DFT results

When the zirconium cobalt nickel germanide Zr₂CoNi₃Ge₃ (Amm2) (+2% biaxial strain parallel to (001), zero out-of-plane strain) is calculated with HSE06, the calculated band gap is 0.0 eV.

When WFe₅ intermetallic (P6̄2m) is calculated with PBEsol (remark: doubtful), the atomic volume is 11 Å^3/atom.

We ran r²SCAN on Ni9AuSn2 (P4/mmm) and found that its magnetization M is 0.2 μB per atom.

When the nickel indium oxide NiIn₂O₄ (Imma) is calculated with PBEsol, the theoretical density is 6.767 g/cm3, the mean distance to the closest neighbouring atom is 2.086 Å, the unit-cell parameter a is 6.203 Å, the b is 6.348 Å, the c is 8.782 Å and the average distance from the In site to the atoms in its nearest-neighbour shell is 2.130 Å.

When the magnesium palladium bismuth arsenide Mg₆Pd₈BiAs (P2/m) is calculated with r²SCAN, the formation enthalpy is -0.6 eV/atom.

When the calcium vanadium oxide Ca₂VO₄ (Pbam) (in the ferromagnetic phase) is calculated with sX-LDA, the magnetization M is 0.1 μB per atom.

We ran HSE06 on the strontium iron copper oxide Sr₂FeCuO₄ (C2/m) and found that its calculated minimum direct band gap is 2.770 eV and its largest atomic spin magnetic moment is 2.640 Bohr magnetons.

We ran r2SCAN+D3(BJ) on α-N (Pa-3) (remark: doubtful: the pseudopotential, basis or grid may have caused an error) and found that its harmonic average of the effective mass of holes over crystal directions is 7.480 m0.

We ran TASK on C₁₀H₂₄N₂NiO₆ (C2) (pressurized to 3 GPa) and found that its largest atomic spin magnetic moment is 1.681 Bohr magnetons.

We ran PET-OMat-S (machine-learned potential) on the beryllium mercury zinc selenide BeHg₂Zn₂Se₅ (R3m) and found that its elastic tensor component C44 is 18.50 GPa, its Voigt-Reuss-Hill Poisson ratio ν_VRH is 0.326, its longitudinal sound speed in the polycrystalline material is 3.541 km/s, its polycrystalline shear wave velocity is 1.800 km/s and its Debye temperature Θ_D from the average sound velocity is 205.3 K.

When LiZrNiIn intermetallic (P4/nmm) is calculated with vdW-DF, the calculated band gap is 0.0 eV.

When the cesium bismuth fluoride CsBiF₄ (C2) is calculated with r²SCAN, the mean distance d_avg of the 4 nearest atoms from the Bi site is 2.238 Å.

We ran PET-MAD-S 1.6 (machine-learned potential) on NaTaF₆ (sodium hexafluorotantalate) (P4₂/mcm) and found that its atomic volume is 14 Å^3/atom.

We ran CHGNet 0.3.0 (machine-learned potential) on the nickel indium aluminum oxide NiIn₂AlO₆ (R3) and found that its polycrystalline shear modulus in the Voigt-Reuss-Hill approximation is 52.46 GPa, its aggregate Young's modulus Y (VRH) is 136.1 GPa, its elastic tensor component C11 is 223.4 GPa, its elastic tensor component C12 is 104.8 GPa, its elastic tensor component C13 is 65.03 GPa and its elastic tensor component C33 is 135.6 GPa.

We ran vdW-DF-cx on L10 TiIr (-1.6% uniaxial strain parallel to [001]) (remark: doubtful) and found that its strain energy per atom is 2.938 meV atom⁻¹.

When FeCo5Zn2 (I4/mmm) is calculated with PBEsol+DMFT, the maximum long-time d-shell magnetic moment in the paramagnetic phase is 2.262 Bohr magnetons and the instantaneous d-shell moment (maximum over sites) is 2.577 Bohr magnetons.